First-principles data

A Sb-on-N substitution (Sb(N)) in GaN (gallium nitride) (charge +1, spin 1/2, about C1 symmetry, nucleus: Ga with 3 N at 1.91 to 1.94 Å and 1 Sb at 2.42 Å, 2.42 Å from the atom with the most spin) was studied in DD-PBE0 on HSE06 geometries, where its e²qQ/h for ⁶⁹Ga equals 24.0 MHz and its net unpaired spin inside the atomic Voronoi polyhedron equals 0.030 electrons.